Simulation summary

crystal  symmetry  system  theory  remark  result
freestanding Hf0.5Zr0.5O2 membrane with (110) faces and 8 cation layers, derived from the polar oIII polymorph (Pca2_1)  -  polar along c, Hf and Zr ordered in alternate layers, after adsorption of 3 H2O on each face of the 37 Å² cell  r2SCAN+rVV10  not checked against measurements  mean Bader charge of the cations in cation layer 1, counted inward from the surface and averaged over the two faces 2.69 e; mean Bader charge of the cations in cation layer 2, counted inward from the surface and averaged over the two faces 2.67 e; mean Bader charge of the cations in cation layer 3, counted inward from the surface and averaged over the two faces 2.68 e; mean Bader charge of the cations in cation layer 4, counted inward from the surface and averaged over the two faces 2.67 e
quartz (SiO2)  P3221  Si self-interstitial (Si(i)), lowest-energy configuration for each charge state  DD-r2SCAN  a doubtful state; not checked against measurements  (+1/+2) double donor level above the valence band 5.52 eV
gaseous Ge(iPr)Cl3  -  name: trichloro(isopropyl)germane  r2SCAN-D4//ωB97X-D3(BJ)  not checked against measurements  IP_vert 10.12 eV; adiabatic ionisation energy 9.42 eV; adiabatic electron affinity Eea 1.38 eV; VDE of the anion 2.98 eV
4H-SiC  -  Na replacing Si (Na(Si)), 4H, Si(k) site, neutral charge state, 3 unpaired electrons  HSE  from a small supercell, whose images affect the defect strongly  on-site spring constant k_min of sodium in the most compliant direction 7.0 eV/Å²; Na self-force constant in the principal direction of intermediate stiffness 8.3 eV/Å²; maximum principal value of the onsite force-constant tensor Φii of the sodium atom 8.4 eV/Å²
gaseous W(OMe)4  -  name: tetramethoxotungsten  r2SCAN-D4//ωB97X-D3(BJ)  not checked against measurements  IP_vert 6.43 eV; adiabatic ionisation energy 5.87 eV; adiabatic electron affinity Eea 0.19 eV; VDE of the anion 0.92 eV
amorphous mixed oxide of indium, gallium and zinc in the atomic proportions 1:4:1  -  O atom (neighbours Ga at 1.86 Å (which has 4 O), In at 2.06 Å (5 O), In at 2.15 Å (5 O)), defect-free quenched configuration #1  r2SCAN ΔSCF  not checked against measurements; a learned potential made the glass  O 1s binding energy relative to the average for oxygen in the defect-free film -0.03 eV
amorphous Si3N4 with surface densities of 4.3 NH2 and 4.3 NH per nm²  -  reaction N-[C3H7Cl2Si]* + HfCl4 → N-HfCl3* + [C3H7Cl2Si]Cl at a full inhibitor layer of trichloro(propyl)silane (bound by Si(nPr)Cl3 + H* → SiC3H7Cl2* + HCl; 2.6 per nm²), less one molecule per cell,, cell footprint 1.16 nm²  r2SCAN+rVV10  not checked against measurements; its edge-sharing tetrahedra may be unusually reactive; one patch of a glass that a learned potential made; the slab has a lower form  E(adsorbed products) − E(separated reactants) -0.25 eV; ΔEr for non-interacting reactants going to non-interacting products 0.44 eV
MoCpN(CO)2 adsorbed on Mo(110)  -  -  rev-vdW-DF2  -  d(C–O) in the adsorbate 1.36 Å; d(Mo–N) in the adsorbate 1.99 Å
the reaction CH3C* → CH3* + C* on Ru(10-11)  -  -  rev-vdW-DF2  -  dTS(C–C) of the breaking bond 2.06 Å; TS imaginary mode frequency with a frozen slab (absolute value) 377 1/cm; net Bader charge of the adsorbate at the transition state -0.68 e; ZPE correction to the forward barrier -0.08 eV
glassy InGaZnO4  -  O atom (bonded to 1 In, 1 Ga and 2 Zn; 3.94 Å from the defect) at interstitial H (charge -1; as H on metal; nearest metals In at 1.8 Å, In at 2.0 Å, Ga at 2.7 Å, Zn at 2.7 Å and Zn at 3.0 Å)  HSE06 on r2SCAN geometries  such values missed their lab check; a learned potential made the glass; usually not the lowest form at this charge; includes a lasting rearrangement of the glass; the sign means little, as η is near 1  C_Q (e²qQ/h) of ¹⁷O -1.42 MHz
amorphous mixed oxide of indium, gallium and zinc in the atomic proportions 1:1:2  -  Zn atom (neighbours O at 1.95, 1.98, 2.04 and 2.10 Å; nearest metal Zn at 2.85 Å; 3.1 Å from the defect) at an O vacancy holding one H (charge 0; as H on metal; the missing O was bonded to 1 In and 2 Zn; nearest metals In at 1.6 Å, Zn at 2.2 Å, Zn at 2.4 Å, Zn at 3.1 Å and Ga at 3.4 Å)  HSE06 on r2SCAN geometries  not checked against measurements; a learned potential made the glass; it may ionize in a larger cell; the isotropic part lacks core polarization; this form is never the stable one in HSE06  Fermi contact term a_iso for ⁶⁷Zn 5.1 MHz; ⁶⁷Zn hyperfine tensor eigenvalue closest to zero 4.9 MHz; ⁶⁷Zn HFC tensor principal value of intermediate magnitude 5.0 MHz; ⁶⁷Zn HFC tensor principal value of greatest magnitude 5.4 MHz
amorphous HfO2 surface with an OH density of 6.7 nm⁻²  -  reaction C5H9O2* + H* → tBuCOOH at a full inhibitor layer of pivalic acid (bound by tBuCOOH + OH* → C5H9O2* + H2O; 3.3 per nm²), cell footprint 1.19 nm²  optB88-vdW//r2SCAN+rVV10  r2SCAN+rVV10 missed its lab check on layers' densities and losses; from a constrained structure, not a true saddle; one patch of a glass that a learned potential made  energy barrier 0.78 eV
isolated Rh atom on a suspended pristine InSe monolayer  -  -  RPBE on r2SCAN+rVV10 geometries  not checked against measurements; a trap on the path costs more to leave  trans-sheet penetration energy barrier measured from the as-landed position 0.61 eV
La + Hg system (two neutral atoms in free space)  -  zero of energy at infinitely separated atoms, lowest electronic state obtained  scalar-relativistic r2SCAN  not checked against measurements; r2SCAN's free La atom has a configuration that isn't the lowest in CCSD(T)  interaction energy at a separation of 2 Å 6.754 eV; interaction energy at a separation of 2.2 Å 2.968 eV; interaction energy at a separation of 2.4 Å 1.066 eV; interaction energy at a separation of 2.6 Å 0.143 eV; interaction energy at a separation of 2.8 Å -0.267 eV; interaction energy at a separation of 3 Å -0.410 eV
Si(110):H with one H on every top-layer Si atom, after uptake of 4.8 HF per nm²  -  removal of one surface atom as SiF4(g), simulation cell with a 1.25 nm² cross-section parallel to the surface  HSE06//r2SCAN+rVV10  not checked against measurements; a rebuilt layer, which a real surface needn't reach; an upper bound  ΔE_removal at the most favorable site found, with any ligands drawn from the surface 1.97 eV
gaseous C4F10⁻  -  doublet, much stretched, anion of: decafluorobutane  ωB97X-D3(BJ)  -  E_ZPE 1.369 eV